RPBE//rev-vdW-DF2 predicts that H₂* dissociation to 2 H* on Ir(111) pre-covered with 6.8 I atoms/nm² (slab area 1.03 × 10⁻¹⁴ cm² per cell) (remark: an adsorbed state may be short-lived; getting through the layer probably has a higher barrier; no saddle was found on the path) has an activation energy along the proposed path, from the adsorbed reactant of 0.45 eV.
optB88-vdW//rev-vdW-DF2 predicts that the reaction Mo(CH2CHCH2)Cp(CO)2* → Mo(CH2CHCH)Cp(CO)2* + H* on Mo(110) precovered with 1.7 (Cp) per nm² (slab area 1.75 × 10⁻¹⁴ cm² per cell) (remark: the same calculation in rev-vdW-DF2 missed its lab check on clean surfaces' barriers; an adsorbed state may be short-lived; no saddle, as the path falls straight to the products) has an activation energy along the proposed path, from the adsorbed reactant of 0.19 eV.
rev-vdW-DF2 predicts that scission of surface-bound CHCCHCHCCHC into surface-bound CCHCHCCHC and CH on Ru(101̄1) (remark: this method missed its lab check; no saddle, as the path falls straight to the products) has an activation energy along the proposed path, from the adsorbed reactant of 0.22 eV.